Calculated properties

Cu4Zn2SiGeSe8 in Amm2 by PET-OMAD-S+D3(BJ) (machine-learned potential) → transverse speed of sound in a polycrystal 2.185 km/s, elastic Debye temperature 267.6 K
MnGaAl2 (100) in No. 139, 5.6 Å thick layer by PBEsol → surface energy 1.57 J/m²
Zr2VTe6, two-dimensional structure by LDA (remark: doubtful) → work function 5.03 eV
LiRuO3 in C2/m, neutral O vacancy (site 2 of 2), 30-atom cell, from the pure elements by HSE06 (remark: doubtful: it includes the strain energy of another functional's geometry) → formation energy 1.69 eV
ZnN6 in No. 5 by SevenNet-0 (machine-learned potential) → formation energy 0.31 eV per atom [experiment: ZnN6 (phase not stated): formation enthalpy 50.8 kcal/mol]
Zr3InCN in No. 164, neutral Zr monovacancy (next to 3 C), 36 atoms/cell by HSE06 → density of states within about 0.4 eV of the Fermi level 0.356 states/eV per atom
HgSnSe in No. 67, neutral Se-on-Sn antisite, 24-atom cell, chemical potentials of the pure elements by MACE-MPA-0 (machine-learned potential) (remark: doubtful: it includes the strain energy of another functional's geometry) → formation energy 1.59 eV
FeCo2 in No. 160, neutral Co monovacancy (6-fold site), 24 atoms/cell by PBEsol → mean outward shift of the defect site's first shell of neighbours -0.517 Å, largest shift of a host atom 0.904 Å
alpha-cristobalite AlPO4 (110), 5.1 Å thick layer by r²SCAN → surface energy 0.69 J/m²
Zr4AuGe (101) in No. 124, 8.4 Å thick layer by HSE06 (remark: doubtful: it includes the strain energy of another functional's geometry) → surface energy 1.72 J/m²
PdAu4SnAs2 in No. 71 by PET-MAD-S 1.6 (machine-learned potential) → volume 19.4 Å³ per atom
Sc2MnGe2 in P4/mbm, (100) surface, 13.0 Å film by r2SCAN+rVV10 (remark: not the ground state) → net magnetic moment 0.80 μB per atom
Ti3V in Cmcm by r²SCAN → formation energy 0.07 eV per atom
NaBH3 in No. 2, neutral B monovacancy, 60 atoms/cell by r2SCAN+D3(BJ)-ATM → net spin moment of the cell 1 μB, largest spin moment on one atom 0.028 μB
MgCu2SiS4 in Pmn21, B substituting for Si, 1 in 4 by PBEsol → substitution energy 1.20 eV
Cd5ZnS5Se in Cm, As substituting for S (site 1 of 5), 20% As by r²SCAN → lattice constant a 15.57 Å, lattice constant b 3.994 Å, lattice constant c 10.10 Å, mean distance from the doped site to its 4 nearest neighbours 2.587 Å, change in volume per atom 1.652 %